First-principles data

Y3HfNi8 (R3m) was studied in DFT-r2SCAN, where its bulk resistivity times mean free path along the axis where the product is largest equals 22.3 ×10⁻¹⁶ Ω m².

Within DFT-r2SCAN, Zn3GaCr8S16 (R3m) is found to have a bulk resistivity times mean free path along the axis where the product is largest of 70.0 ×10⁻¹⁶ Ω m² and a spin polarization of the current of 19 %.

MgHf4S8 (C2/m) was studied in DFT-r2SCAN, where its bulk resistivity times mean free path along the axis where the product is largest equals 428 ×10⁻¹⁶ Ω m².

Within DFT-r2SCAN, Nb2ZnC (P6_3/mmc) is found to have a bulk resistivity times mean free path along the axis where the product is largest of 31.3 ×10⁻¹⁶ Ω m².

BaPt2Cu (R3m) was studied in DFT-r2SCAN, where its bulk resistivity times mean free path along the axis where the product is largest equals 60.6 ×10⁻¹⁶ Ω m².

Pd2PtAg5 (Immm) was studied in DFT-r2SCAN, where its bulk resistivity times mean free path along the axis where the product is largest equals 18.4 ×10⁻¹⁶ Ω m².

MgIr2Si2 (P4/nmm) was studied in DFT-r2SCAN, where its bulk resistivity times mean free path along the axis where the product is largest equals 37.4 ×10⁻¹⁶ Ω m².

LaCo3Si2 (P6/mmm) was studied in DFT-r2SCAN, where its bulk resistivity times mean free path along the axis where the product is largest equals 38.6 ×10⁻¹⁶ Ω m².

Within DFT-r2SCAN, ScAu3Al7 (R-3c) is found to have a bulk resistivity times mean free path along the axis where the product is largest of 52.4 ×10⁻¹⁶ Ω m².

Within DFT-r2SCAN, TbAl2Si2 (P-3m1) is found to have a bulk resistivity times mean free path along the axis where the product is largest of 99.8 ×10⁻¹⁶ Ω m².

Sc8Te (I4/mmm) was studied in DFT-r2SCAN, where its bulk resistivity times mean free path along the axis where the product is largest equals 33.7 ×10⁻¹⁶ Ω m² and its spin polarization of the current equals -26 %.

Within DFT-r2SCAN, GdOsIrSi2 (I-4m2) is found to have a bulk resistivity times mean free path along the axis where the product is largest of 22.7 ×10⁻¹⁶ Ω m².

Within DFT-r2SCAN, Y2Ni7Zn3 (P2/m) is found to have a bulk resistivity times mean free path along the axis where the product is largest of 21.7 ×10⁻¹⁶ Ω m².

Within DFT-r2SCAN, TmMnGe (Pnma) is found to have a bulk resistivity times mean free path along the axis where the product is largest of 59.7 ×10⁻¹⁶ Ω m².

Within DFT-r2SCAN, CoNi (Cm) is found to have a bulk resistivity times mean free path along the axis where the product is largest of 9.44 ×10⁻¹⁶ Ω m² and a spin polarization of the current of 67 %.

Within DFT-r2SCAN, LaZn6Ga2 (P4/mmm) is found to have a bulk resistivity times mean free path along the axis where the product is largest of 16.2 ×10⁻¹⁶ Ω m².